Computed values

A C atom (in C11H24N3Zr, which has no bond to the surface; bonded to 3 H and N; C-N 1.44 Å) of reacted ZrCp(NMe2)3 (turned into C11H24N3Zr (with H from the slab, with no bond to the surface)) on Ru(0001), with a full layer of H in fcc hollows (coverage 0.99 per nm²) was studied in RPBE ΔSCF on r2SCAN+rVV10 geometries (remark: its lab check passed, but had no case like this; other products may be lower; the hole is probably overscreened in this small cell; a charge-transfer final state, so the main line may lie higher), where its C 1s binding energy (referenced to the Fermi level, calibrated to one measured line) equals 286.36 eV.
Within HSE06 ΔSCF on r2SCAN+rVV10 geometries, a surface C atom (bonded to 3 H, and to C of the adsorbate; 1.2 Å below the adsorbate-free surface's top heavy atom) beside reacted butanal (turned into C5H11O (with CH3 from the slab, on Si)) on α-cristobalite SiO2(101) with OSiMe3 and OH coverages of 2.4 and 2.4 nm⁻² (surface concentration Γ = 0.61 nm⁻²) (remark: its lab check passed, but had no case like this; one of several forms of this termination; other products may be lower) is found to have a C 1s binding energy (referenced to the vacuum level of the adsorbate-free surface, calibrated to one measured line) of 289.23 eV.
A C atom (bonded to 2 H and 2 C) of intact adsorbed butanal on uncovered (110) face of molybdenum (surface concentration Γ = 0.89 nm⁻²) was studied in r2SCAN ΔSCF on r2SCAN+rVV10 geometries (remark: its lab check passed, but had no case like this), where its C 1s binding energy (referenced to the Fermi level, calibrated to one measured line) equals 285.05 eV.
A C atom (bonded to 2 H and 2 C; one of 2 alike) of intact adsorbed Ru(EtCp)2 on bare α-Al2O3(0001) (coverage 0.73 per nm²) was studied in PBEsol ΔSCF on r2SCAN+rVV10 geometries (remark: its lab check passed, but had no case like this), where its C 1s binding energy (referenced to the vacuum level of the adsorbate-free surface, calibrated to one measured line) equals 290.41 eV.